Calculated properties

In2Ni6C in P4/mmm / DFT-r2SCAN / nearest-neighbour Ni–C distance: 1.88 Å / nearest-neighbour Ni–In distance: 2.60 Å
CrP2O6 in C2/c / r2SCAN+U / elastic stiffness C44: 72.9 GPa / elastic stiffness C55: 20.2 GPa / elastic stiffness C66: 22.3 GPa / elastic stiffness C15: -1.1 GPa / elastic stiffness C25: -10.3 GPa / elastic stiffness C35: -16.7 GPa
Cs8HfMo6O24 in C2/m / r2SCAN shifted to the HSE06 gap / refractive index at 589 nm for light polarized at 52° to a: 1.84 / index of refraction along b at a wavelength of 589 nm: 1.85 / refractive index n for 589 nm light polarised at 33° to the c axis: 1.87
CoFeMn6 in P4/mmm / DFT-r2SCAN / average interband dielectric loss factor ε″ over the 800–2500 nm band: 35
Ga3PtSc4 in Pmm2 / DFT-r2SCAN / ρλ product along the least favorable axis: 54.7 ×10⁻¹⁶ Ω m²
C10H8Cl3N3OS in P-1 / r2SCAN+rVV10 / K0: 13 GPa
RhCoZrHf in F-43m / r2SCAN with spin–orbit coupling / orbital moment per Hf atom (M ∥ a): 0.002 μB / orbital moment per Zr atom (M ∥ a): -0.013 μB / orbital moment per Co atom (M ∥ a): 0.061 μB / orbital moment per Rh atom (M ∥ a): 0.023 μB
Cr2KCs2Br7 in I4/mmm / r2SCAN+U+rVV10 / site-resolved magnetic moment (Cr): 3.68 μB
V2CSb in P63/mmc, 121Sb Mössbauer effect / DFT-r2SCAN / Sb isomer shift δ (vs. InSb): -0.03 mm/s / signed quadrupole coupling constant (QCC) of Sb: 11.46 mm/s / electric field gradient Vzz at Sb: -26.1 ×10²¹ V/m² / η of the EFG at Sb: 0.00
PuRh3B2 in P6/mmm / DFT-r2SCAN / magnetic moment: 0.00 Bohr magnetons per atom
BiRh4Sc3 in R-3m / DFT-r2SCAN / real permittivity ε′ at 633 nm: 5.8 / imaginary permittivity ε″ at 633 nm: 15
ScPd5Ga2 in I4/mmm / DFT-r2SCAN / electric field gradient Vzz at Sc: -0.56 ×10²¹ V/m² / η of the EFG at Sc: 0.00 / abs(CQ) for Sc: 2.98 MHz / maximum scandium nuclear quadrupole resonance (NQR) frequency: 0.639 MHz / electric field gradient Vzz at Ga: -3.95 ×10²¹ V/m² / η of the EFG at Ga: 0.00
C16H10O2S in P-1 / r2SCAN+rVV10 / E_form: -0.05 eV per atom
CuAg4Au5 in P4/mmm / DFT-r2SCAN / density of states at the Fermi level: 0.26 per eV per atom
Nb6HI11 in Pccn / r2SCAN+rVV10 / magnitude of ms(Nb) with SOC: 0.31 μB
Pd4FeV in P4/mmm / DFT-r2SCAN / average QTAIM atomic volume of V: 10.3 Å³ / average QTAIM atomic volume of Fe: 10.7 Å³ / average QTAIM atomic volume of Pd: 16.3 Å³